Ru(acac)(CO)* → Ru(CO)* + acac* on Ru(0001), acac: acetylacetonate by rev-vdW-DF2 (remark: DFT didn't follow the whole path) → d(Ru–O) at the transition state for the bond being cleaved 3.11 Å, magnitude of the imaginary frequency at the transition state in the rigid-slab approximation 31 cm-1, net atomic Bader charges summed over the adsorbate in the transition state -1.21 e, E$_{ZPE}$(TS) − E$_{ZPE}$(IS) -0.15 eV